Formula; Symmetry; Theory; Density of states N(E) averaged over approximately EF ± 0.2 eV [states/eV per atom]; max. atomic spin moment ms [Bohr magnetons]; Largest single-atom μ_orb (magnitude) [Bohr magnetons]
LiRhF6; R-3; PBEsol+SOC; 0.680; 1.123; 0.230